Computed values

formula; system; method; remark; result
BuNH2 adsorbed on Ru(0001), with a full layer of H in fcc hollows; non-dissociative adsorption, θ = 0.99 nm⁻²; rev-vdW-DF2; -; shortest N-Ru bond length between adsorbate and surface 2.45 Å
SiH(NMe2)3 adsorbed on bare RuAl(110); non-dissociative adsorption, θ = 1.00 nm⁻²; r2SCAN+rVV10; at best metastable, as a reacted form is lower in r2SCAN+rVV10; "shortest N-Ru bond length between adsorbate and surface 2.32 Å; largest change in Si–N bond distance upon adsorption 0.075 Å; largest change in C–N bond distance upon adsorption 0.046 Å; largest change in Si–H bond distance upon adsorption -0.019 Å"